| crystal | system | functional | remark | thermochemical threshold energy at 0 K [eV] |
|---|---|---|---|---|
| gas-phase dissociative ionization e⁻ + GeMe2F → GeMe2⁺ + F + 2 e⁻ | - | CCSD(T)//ωB97X-D3(BJ) | not checked against measurements | 12.31 |
| dissociative electron attachment to gas-phase IrO2 yielding O⁻ and IrO | - | PBE0-D3(BJ)//ωB97X-D3(BJ) | not checked against measurements; includes a large, rough spin-orbit shift; a ground state's spin is unsure | 3.91 |
| the gas-phase dissociative electron attachment e⁻ + PH2(NH2) → PH(NH2)⁻ + H | - | PBE0-D3(BJ)//ωB97X-D3(BJ) | not checked against measurements | 2.59 |
| gas-phase dissociative ionization e⁻ + SiMe2Br → SiMe2⁺ + Br + 2 e⁻ | - | CCSD(T)//ωB97X-D3(BJ) | not checked against measurements | 10.87 |
| gas-phase ion-pair formation e⁻ + tBu-amd → (CH3)2CNC(CH3)NC(CH3)3⁺ + CH3⁻ + e⁻ | parent molecule: the neutral radical of the N,N'-di-tert-butylacetamidinato ligand | PBE0-D3(BJ)//ωB97X-D3(BJ) | not checked against measurements | 8.30 |
| electron-induced loss of a singly charged fluorine cation from gas-phase RhOF leaving neutral RhO and 2 free electrons | - | CCSD(T)//ωB97X-D3(BJ) | not checked against measurements; some of this molecule's thresholds have a large triples correction | 21.46 |
| the gas-phase dissociative ionization e⁻ + GeMeBr3 → GeMeBr2 + Br⁺ + 2 e⁻ | - | r2SCAN-D4//ωB97X-D3(BJ) | not checked against measurements | 15.11 |
| gas-phase ion-pair formation e⁻ + Ru(allyl)Br → Ru(allyl)⁺ + Br⁻ + e⁻ | - | ωB97M-V//ωB97X-D3(BJ) | not checked against measurements | 6.75 |